Calculated properties

BaMgBiH (space group P3m1) by HSE06 => theoretical bandgap energy 2.02 eV
NiSnSb2 (space group P3m1) by SevenNet-0 (machine-learned potential) (remark: doubtful: it relaxed to a cell whose proportions differ from the given one's by over 8%) => ΔH_f 0.07 eV atom⁻¹
Nb3Mo3CoAl (space group R3), Fe replacing Co, 1 in 4 by HSE06 => DOS within ~0.4 eV of E_F 0.609 states/eV per atom, spin polarisation in the vicinity of the Fermi level 17.01 %, M_tot per cell 11.34 μ_B, largest single-site spin moment (m_max) 3.246 μ_B
VW8 (space group I4/mmm) by r2SCAN+rVV10 => ΔH_f -0.05 eV atom⁻¹
alpha-rhombohedral B, substitutional Be (6-fold site), 1 in 48 by r2SCAN => unit-cell parameter a 4.896 Å, cell parameter along the c axis 12.61 Å, average bond length at the dopant site (6 nearest neighbors) 1.841 Å, change in average atomic volume 0.886 %
In5AlP2As4 (space group P3m1), Ti substituting for In (site 2 of 5), 5% Ti by TASK => M_tot per cell 1 μ_B, largest single-site spin moment (m_max) 1.024 μ_B
Ag3PTe4 (space group Pmn21) by PBEsol => volume 29.2 Å³ per atom
CuInSTe (space group Cc) by HSE06 => volume 25.7 Å³ per atom